Computed values

| compound | space group | method | result |
|---|---|---|---|
| As$_2$ClIPb$_4$S$_6$ | #31 | r2SCAN+rVV10 | Pb 6s orbital occupancy per atom 1.9; VBM-referenced center of mass of the occupied Pb 6s partial DOS -6.89 eV; Pb 6p orbital occupancy per atom 1.5; As 4s orbital occupancy per atom 1.7; VBM-referenced center of mass of the occupied As 4s partial DOS -10.53 eV; As 4p orbital occupancy per atom 2.8 |
| Pd2CuSn | P4/mmm | r2SCAN | abs. cross section per particle volume (small sphere in water, 400–700 nm) 21 μm²/μm³; abs. cross section per particle volume (small sphere in water, 700–1350 nm) 5.8 μm²/μm³ |